DFT results

With PBEsol, we obtain for the band of the bend of OH bonded to Si (the 2nd highest in wavenumber of 3 such; one mode per cell) at the reacting site before the step O-H* + SiH3(NiPr2) → O-SiH3* + HNiPr2 on amorphous SiO₂ surface model (OH coverage = 4.1 nm⁻²) (1.5 nm² supercell) (remark: such values missed their lab check in r2SCAN+rVV10; one small patch, and a learned potential made the glass) a harmonic normal-mode frequency of 908 cm^-1.